Computed values

rev-vdW-DF2 gives the band of the Si-O stretch of OH bonded to Si (the lower in wavenumber of 2 such; 2 modes per cell) at the reacting site after the step O-Ru(C5H5)* + HCOOH → O-Ru(O2CH)* + CpH (earlier: RuCp2 binds at O-H and loses Cp as CpH) on α-cristobalite SiO<sub>2</sub>(101) with a single-silanol density of 4.9 nm⁻² (cell covering 1.6 square nanometres) (remark: not checked against measurements; the product may have lower forms) an out-of-plane IR intensity per cell of 4.1 km/mol. DFT-r2SCAN gives S migration by the interstitial mechanism in MoSi2 (I4/mmm) (at the highest saddle for diffusion within the (001) plane, S next to 2 Si and 3 Mo, host Si displaced off the lattice sites) a Bader charge on S of -1.54 e and a S Bader volume of 15.0 Å³. r2SCAN on r2SCAN+rVV10 geometries gives reacted ZnMe2 (split into CH3Zn (on Ge) and CH3 (on Si)) on Si<sub>0.5</sub>Ge<sub>0.5</sub>(100)-(2×1):H with one H per dimer atom (θ = 0.82 nm⁻²) (remark: one random arrangement of the alloy; other products may be lower) an E<sub>vac</sub>(with adsorbate) − E<sub>vac</sub>(without adsorbate) of -0.30 eV. r2SCAN+rVV10 on rescaled rev-vdW-DF2 geometries gives a single fluorine atom substituted into the ruthenium lattice 0.3 Å beneath the (10-11) face (F displaced from the lattice site after relaxation) (remark: the same calculation in rev-vdW-DF2 missed its lab check on pure metals) a formation energy of substitutional F on the Ru site relative to HF(g) − 1/2 H<sub>2</sub>(g) and Ru(s) of 0.38 eV and a seg. energy (ref. like site at depth 4.4 Å, negative favors this site) of -4.02 eV. transition-state theory on HSE06-D3(BJ)//r2SCAN+rVV10 with a CCSD(T) cluster correction gives the etch step (*Si)SiF3 + Br(g) → *Si• + SiBrF3(g) (Br• breaking the last Si-Si back bond; once the site has reacted with 2 F2) on Si(100) 2×1 with both atoms of every dimer bearing one F (simulation cell with a 1.18 nm² cross-section parallel to the surface) (remark: this method missed its lab check on barriers; a barrierless path may exist; its electronic state is in doubt; semilocal DFT tends to lower or remove radicals' barriers; without the halogen atom's spin-orbit coupling) a lg(r/s⁻¹) per free surface site at 25 °C, starting from the gas at a pressure of 1 Torr of -5.2, a lg(r/s⁻¹) per free surface site at 250 °C, starting from the gas at a pressure of 1 Torr of -1.3 and a lg(r/s⁻¹) per free surface site at 600 °C, starting from the gas at a pressure of 1 Torr of 0.9. r2SCAN+rVV10 predicts that the Pt(111)/Pca2_1-Hf<sub>0.5</sub>Zr<sub>0.5</sub>O<sub>2</sub>(111)/Pt(111) junction in short circuit (6 cation planes thick, ordered alloy, fcc Pt strained to fit the film, abrupt single-domain model, polarization counted from cubic fluorite, with 1/2 N added for each outermost cation at its top interface, polarized away from the top interface, at the interface that the polarization points away from) (remark: not checked against measurements; an electrode reconstructed) has a number of contacts per unit area between film N and electrode Pt atoms of 4.4 per nm², a shortest contact distance between film N and electrode Pt atoms of 1.96 Å, a mean contact distance d(N_film–Pt_electrode) of 1.97 Å, a number of contacts per unit area between film O and electrode Pt atoms of 4.4 per nm², a shortest contact distance between film O and electrode Pt atoms of 2.06 Å and a mean contact distance d(O_film–Pt_electrode) of 2.11 Å. r2SCAN+rVV10 gives a C atom (in C11H10Co2O5; bonded to H, C and Co, and to Pt of the surface) of the adsorbed product of the step CCTBA → CO* + C11H10Co2O5* (CCTBA dissociates at its Co-C bond) on clean Pt(111) surface (θ = 0.94 nm⁻²) (remark: the program warned about the relaxation's electronic state; the product may have lower forms) a bond length d(C-H) of 1.09 Å, a d(C–C) of 1.37 Å, a bond length d(C-Co) of 1.96 Å, a C–Pt bond length to the surface of 2.07 Å and a vertical distance above the highest heavy atom of the adsorbate-free surface of 2.2 Å. DFT-PBEsol predicts that a C monomer on W(211) has a shortest distance to an W atom at the transition state of the lowest-barrier hop of 1.93 Å, a transition-state height above the clean surface's topmost atom, for the lowest-barrier hop of 1.36 Å, a net Bader charge at the saddle point of the lowest-energy hopping path of -1.01 e and an abs(μ<sub>spin</sub>) on the adatom (Hirshfeld, easiest-hop saddle) of 0.00 μB.